Simulation summary

r2SCAN with semicore states gives an O atom (bonded to 1 In and 3 Zn at 1.97 to 2.17 Å) in a-InGaZnO (In:Ga:Zn = 3:1:2) (quenched, defect-free, sample ID 5) (remark: such values missed their lab check; a learned potential made the glass) a quadrupole coupling C_Q of ¹⁷O of 1.73 MHz.
B2GP-PLYP-D3(BJ)//ωB97X-D3(BJ) gives dissociative electron attachment to gas-phase Hf(NCO) giving NCO⁻ and Hf (remark: not checked against measurements; an atom's spin-orbit lowering may be too small) a thermochemical threshold energy at 0 K of 1.82 eV.
B2GP-PLYP-D3(BJ)//ωB97X-D3(BJ) predicts that the gas-phase dissociative ionization e⁻ + Ru(CO)3(NH3) → Ru(CO)3⁺ + NH3 + 2 e⁻ (remark: not checked against measurements) has a thermochemical threshold energy at 0 K of 9.36 eV.
r2SCAN+rVV10//rev-vdW-DF2 predicts that CCHCHC* → 2 CHC* on Ru(10-15) (remark: the same calculation in rev-vdW-DF2 missed its lab check) has an activation barrier from the adsorbed reactant of 0.91 eV.